Computed values

amorphous SiO2 with 4.1 OH per nm², MoCl5 adsorbed on a full inhibitor layer of (tert-butyl)(dimethylamino)dimethylsilane (bound by SiMe2(tBu)(NMe2) + H* → SiC6H15* + C2H7N; 2.1 per nm²), 1.45 nm² cell by rev-vdW-DF2//r2SCAN+rVV10 (remark: not checked against measurements; one patch of a glass that a learned potential made; the slab has a lower form) -> non-dissociative adsorption energy (negative if bound) -0.65 eV